Calculated properties

OFR2 gives Se-site Bi (next to 1 Mo and 2 V) in VMoSe4 in Pmma (1/16 substitution) a density of states within about 0.4 eV of the Fermi energy of 0.479 states/eV per atom, a spin polarisation of the electronic states near the Fermi level of -14.07 %, a net μ_spin per cell of 4.242 Bohr magnetons and a max. atomic spin moment ms of 1.107 Bohr magnetons.
r²SCAN gives Mo2NbSi6 in C222 a density of states within about 0.4 eV of the Fermi energy of 0.256 states/eV per atom.
r2SCAN+rVV10+SOC predicts that K substituting for Ce in CeNi2Al3 in P6/mmm (1 in 6) has a density of states within about 0.4 eV of the Fermi energy of 1.173 states/eV per atom.
HISS predicts that Ba-site Hf in Ti2LaBaO5 in P4/mmm (1/4 substitution) has a density of states within about 0.4 eV of the Fermi energy of 0.291 states/eV per atom.
HSEsol gives a neutral H interstitial defect in Cu4ScLa in P6/mmm (24-site supercell) a density of states within about 0.4 eV of the Fermi energy of 0.559 states/eV per atom.
HSE gives Si substituting for C (6-fold site) in Al8C3N4 in R-3m (1 in 9) a density of states within about 0.4 eV of the Fermi energy of 0.080 states/eV per atom.
optPBE-vdW predicts that ordered Sn0.4Ge0.6 in C2 has a density of states within about 0.4 eV of the Fermi energy of 0.061 states/eV per atom.
r2SCAN+SOC predicts that In12ScSr3 in P4/mmm has a density of states within about 0.4 eV of the Fermi energy of 0.490 states/eV per atom.
r²SCAN gives La substituting for W in WAl5 in P6322 (12.5% La) a density of states within about 0.4 eV of the Fermi energy of 0.285 states/eV per atom.
optPBE-vdW predicts that MnTi19Ge14 in P312 has a density of states within about 0.4 eV of the Fermi energy of 0.749 states/eV per atom, a spin polarisation of the electronic states near the Fermi level of 2.18 % and a max. atomic spin moment ms of 2.148 Bohr magnetons.
OFR2 predicts that Al-site Si (next to 11 Al and 1 Ni) in Al8Ni in I4/mmm (1/24 substitution) has a density of states within about 0.4 eV of the Fermi energy of 0.390 states/eV per atom.
GGA-PBEsol predicts that Ni2PtSi3 in R3m has a density of states within about 0.4 eV of the Fermi energy of 0.414 states/eV per atom.
mBEEF gives GaZn7Ag4Mg4 in C2 (dopants far apart) a density of states within about 0.4 eV of the Fermi energy of 0.282 states/eV per atom.
r²SCAN predicts that Ge-site Si (site 1 of 2) in Ir4LaSrGe4 in P4/mmm (1/16 substitution) has a density of states within about 0.4 eV of the Fermi energy of 0.349 states/eV per atom.
DFT-LDA gives Cu-site Au in CoFeCuGe2 in P2/c (1/6 substitution) a density of states within about 0.4 eV of the Fermi energy of 0.699 states/eV per atom.
GGA-PBEsol predicts that Rh2CaBa3O9 in P-3m1 has a density of states within about 0.4 eV of the Fermi energy of 0.484 states/eV per atom, a spin polarisation of the electronic states near the Fermi level of -16.47 % and a max. atomic spin moment ms of 0.916 Bohr magnetons.
OFR2 predicts that Fe-site W in Pt3Fe in P4/mmm (1/8 substitution) has a density of states within about 0.4 eV of the Fermi energy of 0.848 states/eV per atom, a spin polarisation of the electronic states near the Fermi level of -4.68 %, a net μ_spin per cell of 4.798 Bohr magnetons and a max. atomic spin moment ms of 3.379 Bohr magnetons.
HSE predicts that PtCo2 in Pnma has a density of states within about 0.4 eV of the Fermi energy of 0.274 states/eV per atom.
rev-vdW-DF2 gives a neutral Ca-on-Pb antisite defect in Pb3Ca in Pm-3m (32-site supercell) (remark: doubtful) a density of states within about 0.4 eV of the Fermi energy of 0.527 states/eV per atom.
GGA-PBEsol gives Se-site S in Bi2Sc3Se in C2/m (1/6 substitution) a density of states within about 0.4 eV of the Fermi energy of 0.460 states/eV per atom.
TM gives Au2Sr2Ba2O in I4/mmm a density of states within about 0.4 eV of the Fermi energy of 0.647 states/eV per atom.
r2SCAN+SOC gives Sn-site In in Zr5BSn3 in P63/mcm (1/12 substitution) a density of states within about 0.4 eV of the Fermi energy of 0.593 states/eV per atom.
rev-vdW-DF2 gives Sn-site W (5-fold site) in SnZrS3Se in P1 (1/4 substitution) a density of states within about 0.4 eV of the Fermi energy of 0.175 states/eV per atom.
LAK predicts that a neutral Cd-on-Li antisite in Li2CdGe in Fm-3m (32-atom cell) has a density of states within about 0.4 eV of the Fermi energy of 0.224 states/eV per atom.
HISS gives a neutral Cu-on-Si antisite (next to 4 Cu and 4 Zr) in ZrNbCu2Si4 in P4mm (32-atom cell) a density of states within about 0.4 eV of the Fermi energy of 0.236 states/eV per atom.
r²SCAN predicts that the neutral Sr vacancy in Cd4Pt2Sr in P42/mnm (28-site supercell) has a density of states within about 0.4 eV of the Fermi energy of 0.361 states/eV per atom.
HSE gives Ta4CN in C2/m a density of states within about 0.4 eV of the Fermi energy of 0.317 states/eV per atom.
r2SCAN+SOC predicts that W-site Mo in WNb4C2N3 in P-6m2 (1/4 substitution) has a density of states within about 0.4 eV of the Fermi energy of 0.325 states/eV per atom.
r2SCAN+SOC gives the neutral Pt vacancy in Pt2CaO4 in P42/mmc (28-site supercell) a density of states within about 0.4 eV of the Fermi energy of 0.631 states/eV per atom.
HISS predicts that a neutral Au self-interstitial in GaAuZr4 in P4/mcc (24-site supercell) has a density of states within about 0.4 eV of the Fermi energy of 0.743 states/eV per atom.
r²SCAN predicts that a neutral Pd-on-V antisite in V3Pd4 in P6/mmm (28-atom cell) has a density of states within about 0.4 eV of the Fermi energy of 0.841 states/eV per atom.
optB86b-vdW gives CoYGe in P4/nmm a density of states within about 0.4 eV of the Fermi energy of 0.904 states/eV per atom.